DFT results

## tetragonal CaRhTa (space group P4/nmm)
DFT-r2SCAN results
number of electrons in occupied 5d states per Ta atom: 4.1
occupied Ta 5d band center relative to the Fermi level: -2.54 eV
number of electrons in occupied 4d states per Rh atom: 8.3
occupied Rh 4d band center relative to the Fermi level: -3.37 eV

## hexagonal PdPt₂Sn₃Y₃ (space group P-62m)
DFT-r2SCAN results
number of electrons in occupied 5s states per Sn atom: 1.3
occupied Sn 5s band center relative to the Fermi level: -7.95 eV
number of electrons in occupied 5p states per Sn atom: 2.9
occupied Sn 5p band center relative to the Fermi level: -3.09 eV

## KCN7 (space group P21/c)
DFT-r2SCAN results
number of electrons in occupied 3p states per K atom: 6.0
barycentre of the filled part of the K 3p band referenced to the valence band edge Ev: -11.54 eV
number of electrons in occupied 2p states per C atom: 2.0
barycentre of the filled part of the C 2p band referenced to the valence band edge Ev: -5.66 eV
number of electrons in occupied 2p states per N atom: 3.1
barycentre of the filled part of the N 2p band referenced to the valence band edge Ev: -3.97 eV

## orthorhombic AsBeBr (space group Cmcm)
r2SCAN+rVV10 results
number of electrons in occupied 4s states per As atom: 1.4
barycentre of the filled part of the As 4s band referenced to the valence band edge Ev: -11.39 eV
number of electrons in occupied 4p states per As atom: 3.4
barycentre of the filled part of the As 4p band referenced to the valence band edge Ev: -3.60 eV
number of electrons in occupied 4p states per Br atom: 5.2
barycentre of the filled part of the Br 4p band referenced to the valence band edge Ev: -3.99 eV

## BaPtZn2 (space group Cmcm)
DFT-r2SCAN results
number of electrons in occupied 5p states per Ba atom: 6.0
occupied Ba 5p band center relative to the Fermi level: -13.93 eV
number of electrons in occupied 5d states per Pt atom: 9.5
occupied Pt 5d band center relative to the Fermi level: -3.26 eV
number of electrons in occupied 3d states per Zn atom: 10
occupied Zn 3d band center relative to the Fermi level: -7.33 eV

## orthorhombic AgCoLa (space group Pmma)
DFT-r2SCAN results
number of electrons in occupied 5d states per La atom: 2.3
occupied La 5d band center relative to the Fermi level: -2.08 eV
number of electrons in occupied 4f states per La atom: 0.2
occupied La 4f band center relative to the Fermi level: -1.64 eV
number of electrons in occupied 3d states per Co atom: 7.8
occupied Co 3d band center relative to the Fermi level: -2.11 eV

## monoclinic C₁₁H₁₃BrN₂O₂ (space group P2₁)
r2SCAN+rVV10 results
number of electrons in occupied 2p states per N atom: 3.7
barycentre of the filled part of the N 2p band referenced to the valence band edge Ev: -7.50 eV
number of electrons in occupied 4p states per Br atom: 5.7
barycentre of the filled part of the Br 4p band referenced to the valence band edge Ev: -1.27 eV

## InAm2NbO7 (space group Imma)
DFT-r2SCAN results
number of electrons in occupied 5s states per In atom: 0.5
barycentre of the filled part of the In 5s band referenced to the valence band edge Ev: -6.59 eV
number of electrons in occupied 5p states per In atom: 0.7
barycentre of the filled part of the In 5p band referenced to the valence band edge Ev: -5.11 eV
number of electrons in occupied 6d states per Am atom: 1.1
barycentre of the filled part of the Am 6d band referenced to the valence band edge Ev: -4.92 eV

## Zn2PaNpO8 (space group C2/m)
DFT-r2SCAN results
number of electrons in occupied 3d states per Zn atom: 9.9
barycentre of the filled part of the Zn 3d band referenced to the valence band edge Ev: -4.65 eV
number of electrons in occupied 6d states per Pa atom: 1.5
barycentre of the filled part of the Pa 6d band referenced to the valence band edge Ev: -3.31 eV
number of electrons in occupied 5f states per Pa atom: 1.5
barycentre of the filled part of the Pa 5f band referenced to the valence band edge Ev: -1.71 eV

## orthorhombic Bi₃Sc₄Se (space group Cmmm)
r2SCAN+rVV10 results
number of electrons in occupied 3d states per Sc atom: 1.8
occupied Sc 3d band center relative to the Fermi level: -2.63 eV
number of electrons in occupied 6s states per Bi atom: 1.7
occupied Bi 6s band center relative to the Fermi level: -11.47 eV
number of electrons in occupied 6p states per Bi atom: 4.0
occupied Bi 6p band center relative to the Fermi level: -2.92 eV

## Y2Ni2Ir2P3 (space group I-4m2)
DFT-r2SCAN results
number of electrons in occupied 4d states per Y atom: 2.3
occupied Y 4d band center relative to the Fermi level: -3.42 eV
number of electrons in occupied 3d states per Ni atom: 8.9
occupied Ni 3d band center relative to the Fermi level: -2.30 eV
number of electrons in occupied 5d states per Ir atom: 7.8
occupied Ir 5d band center relative to the Fermi level: -3.70 eV

## trigonal AtKO₆Pt (space group P312)
DFT-r2SCAN results
number of electrons in occupied 3p states per K atom: 6.0
barycentre of the filled part of the K 3p band referenced to the valence band edge Ev: -11.16 eV
number of electrons in occupied 5d states per Pt atom: 7.4
barycentre of the filled part of the Pt 5d band referenced to the valence band edge Ev: -3.94 eV
number of electrons in occupied 6p states per At atom: 1.7
barycentre of the filled part of the At 6p band referenced to the valence band edge Ev: -5.87 eV

## Pd2HfGa (space group Pmmn)
DFT-r2SCAN results
number of electrons in occupied 4p states per Ga atom: 2.5
occupied Ga 4p band center relative to the Fermi level: -3.32 eV

## rhombohedral La₈P₃Se₅ (space group R-3m)
r2SCAN+rVV10 results
number of electrons in occupied 5d states per La atom: 2.0
number of electrons in occupied 4f states per La atom: 0.2
occupied La 4f band center relative to the Fermi level: -2.42 eV
number of electrons in occupied 3p states per P atom: 3.7
occupied P 3p band center relative to the Fermi level: -2.70 eV
number of electrons in occupied 4p states per Se atom: 4.5

## monoclinic CsPo₅Rb (space group Cm)
r2SCAN+rVV10 results
number of electrons in occupied 5p states per Cs atom: 6.0
occupied Cs 5p band center relative to the Fermi level: -9.02 eV
number of electrons in occupied 4p states per Rb atom: 6.0
occupied Rb 4p band center relative to the Fermi level: -11.82 eV
number of electrons in occupied 6p states per Po atom: 4.3
occupied Po 6p band center relative to the Fermi level: -2.39 eV

## anti-cotunnite Mg₂Sn
DFT-r2SCAN results
number of electrons in occupied 5s states per Sn atom: 1.7
occupied Sn 5s band center relative to the Fermi level: -7.64 eV
number of electrons in occupied 5p states per Sn atom: 4.4
occupied Sn 5p band center relative to the Fermi level: -2.44 eV